Computed values

r²SCAN run on Sm₃MnFe₂O₉ in P1 finished: transport spin polarization for the optimal current direction = 0.0 %, maximum altermagnetic spin splitting = 0.00 eV, average AM spin splitting = 0.000 eV, energy of the lowest non-altermagnetic order relative to the lowest altermagnetic order = -25.2 meV per magnetic atom
r2SCAN+U run on Sm₂Mo₂O₇ in I4₁/a finished: transport spin polarization for the optimal current direction = 0.0 %, maximum altermagnetic spin splitting = 0.00 eV, average AM spin splitting = 0.000 eV, energy of the lowest non-altermagnetic order relative to the lowest altermagnetic order = -38.2 meV per magnetic atom
r2SCAN+U run on NaMnCl3 in R-3 finished: transport spin polarization for the optimal current direction = 0.0 %, maximum altermagnetic spin splitting = 0.00 eV, average AM spin splitting = 0.000 eV
r²SCAN run on GdNbH₈ in C2/c finished: transport spin polarization for the optimal current direction = 0.0 %, maximum altermagnetic spin splitting = 0.00 eV, average AM spin splitting = 0.000 eV, energy of the lowest non-altermagnetic order relative to the lowest altermagnetic order = -0.9 meV per magnetic atom
r²SCAN run on La₃RuO₄N₂ in Pc finished: transport spin polarization for the optimal current direction = 0.0 %, maximum altermagnetic spin splitting = 0.00 eV, average AM spin splitting = 0.000 eV, energy of the lowest non-altermagnetic order relative to the lowest altermagnetic order = -4.4 meV per magnetic atom
r2SCAN+U run on NiFeOF₃ in P4̄2₁m finished: transport spin polarization for the optimal current direction = 0.0 %, maximum altermagnetic spin splitting = 0.00 eV, average AM spin splitting = 0.000 eV, energy of the lowest non-altermagnetic order relative to the lowest altermagnetic order = -0.2 meV per magnetic atom
r2SCAN+U run on FeF₄ in P2₁/c finished: transport spin polarization for the optimal current direction = 0.0 %, maximum altermagnetic spin splitting = 0.00 eV, average AM spin splitting = 0.000 eV, energy of the lowest non-altermagnetic order relative to the lowest altermagnetic order = -0.6 meV per magnetic atom
r2SCAN+U run on Ti₂O₂F in C2/c finished: transport spin polarization for the optimal current direction = 0.0 %, maximum altermagnetic spin splitting = 0.00 eV, average AM spin splitting = 0.000 eV, energy of the lowest non-altermagnetic order relative to the lowest altermagnetic order = -50.9 meV per magnetic atom
r²SCAN run on KScCl₃ in Pnma finished: transport spin polarization for the optimal current direction = 0.0 %, maximum altermagnetic spin splitting = 0.00 eV, average AM spin splitting = 0.000 eV, energy of the lowest non-altermagnetic order relative to the lowest altermagnetic order = -1.0 meV per magnetic atom
r²SCAN run on Li₂CrVO₄ in P4₁22 finished: transport spin polarization for the optimal current direction = 0.0 %, maximum altermagnetic spin splitting = 0.00 eV, average AM spin splitting = 0.000 eV, energy of the lowest non-altermagnetic order relative to the lowest altermagnetic order = -53.6 meV per magnetic atom
r2SCAN+rVV10 run on NiC2N2H8(C2O4) in C2/m finished: transport spin polarization for the optimal current direction = 0.0 %, maximum altermagnetic spin splitting = 0.00 eV, average AM spin splitting = 0.000 eV
r2SCAN+U run on NaMnFeF₇ in Cc finished: transport spin polarization for the optimal current direction = 0.0 %, maximum altermagnetic spin splitting = 0.00 eV, average AM spin splitting = 0.000 eV, energy of the lowest non-altermagnetic order relative to the lowest altermagnetic order = 0.0 meV per magnetic atom
r2SCAN+U run on guyanaite (CrO(OH)) in Pmn2₁ finished: transport spin polarization for the optimal current direction = 0.0 %, maximum altermagnetic spin splitting = 0.00 eV, average AM spin splitting = 0.000 eV, energy of the lowest non-altermagnetic order relative to the lowest altermagnetic order = -18.6 meV per magnetic atom
r2SCAN+rVV10 run on V₂O(PO₄) in I4₁/amd finished: transport spin polarization for the optimal current direction = 0.0 %, maximum altermagnetic spin splitting = 0.00 eV, average AM spin splitting = 0.000 eV, energy of the lowest non-altermagnetic order relative to the lowest altermagnetic order = -4.3 meV per magnetic atom
r2SCAN+rVV10 run on Na2CoCl4 in Pnma finished: transport spin polarization for the optimal current direction = 0.0 %, maximum altermagnetic spin splitting = 0.00 eV, average AM spin splitting = 0.000 eV, energy of the lowest non-altermagnetic order relative to the lowest altermagnetic order = -0.9 meV per magnetic atom
r2SCAN+U run on VSbO₃ in Pnma finished: transport spin polarization for the optimal current direction = 0.0 %, maximum altermagnetic spin splitting = 0.00 eV, average AM spin splitting = 0.000 eV, energy of the lowest non-altermagnetic order relative to the lowest altermagnetic order = -10.8 meV per magnetic atom
r²SCAN run on zincochromite (ZnCr₂O₄) finished: transport spin polarization for the optimal current direction = 0.0 %, maximum altermagnetic spin splitting = 0.00 eV, average AM spin splitting = 0.000 eV, energy of the lowest non-altermagnetic order relative to the lowest altermagnetic order = -2.8 meV per magnetic atom
r²SCAN run on NaMn₂CuP₂ in P4/nmm finished: transport spin polarization for the optimal current direction = 0.0 %, maximum altermagnetic spin splitting = 0.00 eV, average AM spin splitting = 0.000 eV, energy of the lowest non-altermagnetic order relative to the lowest altermagnetic order = -1.1 meV per magnetic atom
r2SCAN+rVV10 run on MgMn₄Se₅ in Cmcm finished: transport spin polarization for the optimal current direction = 0.0 %, maximum altermagnetic spin splitting = 0.00 eV, average AM spin splitting = 0.000 eV, energy of the lowest non-altermagnetic order relative to the lowest altermagnetic order = -2.0 meV per magnetic atom
r2SCAN+rVV10 run on Co(OH)F in Pmn2₁ finished: transport spin polarization for the optimal current direction = 0.0 %
r²SCAN run on Ru2O5 in C2/c finished: transport spin polarization for the optimal current direction = 32 %, maximum altermagnetic spin splitting = 0.37 eV, average AM spin splitting = 0.087 eV, energy of the lowest non-altermagnetic order relative to the lowest altermagnetic order = 1.3 meV per magnetic atom
r2SCAN+U+rVV10 run on CoO in P4₂/mnm finished: transport spin polarization for the optimal current direction = 0.0 %, maximum altermagnetic spin splitting = 0.00 eV, average AM spin splitting = 0.000 eV, energy of the lowest non-altermagnetic order relative to the lowest altermagnetic order = -18.4 meV per magnetic atom
r²SCAN run on Cs3MnO3 in P-1 finished: transport spin polarization for the optimal current direction = 0.0 %, maximum altermagnetic spin splitting = 0.00 eV, average AM spin splitting = 0.000 eV
r2SCAN+U run on NaMnZr₂F₁₁ in C2/m finished: transport spin polarization for the optimal current direction = 0.0 %, maximum altermagnetic spin splitting = 0.00 eV, average AM spin splitting = 0.000 eV